Formula  Space group  Case  Method  Remark  Result  experiment
rock-salt silver monochloride  Fm-3m  -  r2SCAN  doubtful: it includes the strain energy of another functional's geometry  formation enthalpy -0.6 eV atom⁻¹  formation enthalpy -127.07 kJ/mol (cerargyrite, 298 K)
monoclinic InScAl2N4 (indium scandium aluminum nitride)  Pm  -  LDA  -  average volume per atom 12 Å³/atom  -
monoclinic Pb2SnO3 (lead tin oxide)  P2_1/m  isolated sheet, 2 layers thick  LDA  -  cleavage energy 0.4 J/m2  -
ferroelectric sodium nitrite  -  (010) surface plane, 13.5 Å thin film  MS2  -  conduction band minimum below the vacuum level 4.2 eV  -
HgZn3S4  P3m1  Au substituting for Zn (site 5 of 6), 16.7% Au  r2SCAN  -  theoretical energy gap between occupied and unoccupied states 0.000 eV  -
beta-RuP4  P-1  (001) surface, 18.8 Å film  LDA  -  IP 5.3 eV  -
monoclinic Ta3S5Te  Cm  -  PBE+D3(BJ)  -  average interlayer spacing 6.225 Å  -
cubic SiGeO4  F-43m  -  HSE06@PBE  -  theoretical band gap Eg 6.2 eV  -
orthorhombic disodium selenate  Fddd  -  vdW-DF-cx  -  theoretical minimum direct band gap 3.625 eV  -
cubic CoZrF6  Fm-3m  Sc substituting for Zr, 1 in 4  r2SCAN  -  spin polarization ratio near the Fermi energy -100 %; net spin magnetic moment per cell 13 μ_B; largest single-site spin moment (m_max) 2.812 μ_B  -
hexagonal V4SnGe3H4  P-6m2  -  MACE-MPA-0 (machine-learned potential)  doubtful: it relaxed to a cell whose proportions differ from the given one's by over 8%  G_Hill 57.41 GPa; Young's modulus E in the Hill approximation 149.1 GPa; stiffness matrix element C11 190.8 GPa; stiffness matrix element C12 70.09 GPa; stiffness matrix element C13 104.5 GPa; stiffness matrix element C33 174.4 GPa  -
rhombohedral boron nitride  -  neutral vacancy on the B sublattice (VB), 32 atoms/cell  rev-vdW-DF2  -  mean radial displacement of the defect's first coordination shell (positive outward) 0.069 Å; maximum host-atom displacement Δr_max 0.073 Å  -
Cu4IBr3  P-43m  neutral Br vacancy, 32-atom cell, from the pure elements  PBEsol  doubtful  formation enthalpy 2.0 eV  -
hexagonal lithium iodate  P6_3  (10-10) surface plane, 9.4 Å thin film  WC  -  conduction band minimum below the vacuum level 3.0 eV  -
Ti2WSi3Ge3  C2  -  PET-OMAD-S (machine-learned potential)  -  G_Hill 108.4 GPa; Young's modulus E in the Hill approximation 262.5 GPa; highest zone-center phonon frequency of the computed cell 352.3 cm-1; alloy formation enthalpy from the C222 parent compounds Ti2WGe6 and Ti2WSi6 21.36 meV atom⁻¹; isotropic Poisson ratio (VRH) 0.211; speed of sound (longitudinal, polycrystalline) 6.295 km/s  -
trigonal InGa3Se4 (indium gallium selenide)  P3m1  neutral native In interstitial (In_i), 32-atom supercell at -1% equibiaxial strain parallel to (0001), pure elements as reservoirs  PET-OMat-S+D3(BJ) (machine-learned potential)  -  formation enthalpy 1.6 eV  -
monoclinic Ta2W2Ge3Si5  Pm  neutral vacancy on the Ge sublattice (VGe) (next to 2 Ge, 3 Si, 2 Ta and 3 W), 24-atom cell, chemical potentials of the pure elements  PBEsol  -  formation enthalpy 2.5 eV  -
rhombohedral Na3AuS2 (sodium gold sulfide)  R-3c  -  PBEsol  -  a 7.620 Å; c-axis length 16.50 Å  a = 7.623, c = 16.672 Å (single crystal, X-ray diffraction)
orthorhombic CrMn2Se3 (chromium manganese selenide)  Immm  (100) surface plane, 7.4 Å thin film  PBEsol  -  total magnetic moment per atom 2.2 μ_B/atom  -
InGaAl2O6  R3  neutral Ga-on-Al antisite (site 2 of 2), 40-atom cell, from the pure elements  r2SCAN  doubtful: it includes the strain energy of another functional's geometry  formation enthalpy 3.0 eV  -
ZrMoP2  Imm2  (010) surface, 3.4 Å film  PET-OMat-S (machine-learned potential)  -  specific surface energy 1.9 J/m2  -
orthorhombic Y4O4TeSe  Cmmm  -  PBE  -  vt (polycrystal) 2.470 km/s; Debye temperature (elastic) 310.2 K  -
monoclinic zinc tin trioxide  C2/m  N dopant on an O site (NO) (next to 2 Sn and 1 Zn), 16.7% N substitution  rSCAN  -  net spin magnetic moment per cell 1 μ_B; largest single-site spin moment (m_max) 0.583 μ_B  -
rhombohedral NaInF4 (sodium indium fluoride)  R-3m  -  SevenNet-0 (machine-learned potential)  -  average volume per atom 13 Å³/atom  -
tetragonal BST 50/50  P4mm  Fe dopant on a Ti site (FeTi) (site 1 of 2), substitution level 1/8  PBEsol  -  largest single-site spin moment (m_max) 1.628 μ_B  -
trigonal Ga3PAsSb  P3m1  neutral Li interstitial defect (Li_i), 24-atom cell, chemical potentials of the pure elements  PET-MAD-S 1.6 (machine-learned potential)  -  formation enthalpy -0.2 eV  -
rhombohedral HfTaSi2 (hafnium tantalum silicide)  R-3m  (11-20) surface plane, 7.3 Å thin film  PBE  doubtful: it includes the strain energy of another functional's geometry  specific surface energy 1.8 J/m2  -
monoclinic In4Ga3P6As  Cm  -  r2SCAN  doubtful: it includes the strain energy of another functional's geometry  formation enthalpy -0.4 eV atom⁻¹  -
tetragonal IrRhAl2 intermetallic  P4/mmm  (110) surface plane, 8.4 Å thin film  PBEsol  -  density of states within about 0.2 eV of the Fermi energy 0.432 states/eV per atom  -
tetragonal Pb2TeS  P4/mmm  -  r2SCAN  -  highest zone-center phonon frequency of the computed cell 99.74 cm-1  -
TaWS2Se2  P3m1  -  PBE  -  density of states within about 0.4 eV of the Fermi energy 0.351 states/eV per atom  -
Zn2SSe  R3m  (11-20) surface, 7.9 Å film  HSE06  -  IP 6.6 eV  -